Computed values

Ti3TaAl4 (C2/m) | DFT (PBEsol) (remark: without LO-TO splitting) | highest phonon wavenumber at q = 0 (without LO–TO splitting) 336 cm^-1